[DFT-r2SCAN] IrW3O8 in Immm (remark: doubtful: the cell and its end members may not have kept one structure): energy of mixing from IrO2 and WO2 in the P42/mnm structure = 2.336 meV/atom
[OFR2] IrWO4 in I41md (remark: doubtful: it includes the strain energy of another functional's geometry): energy of mixing from IrO2 and WO2 in the P42/mnm structure = 14.16 meV/atom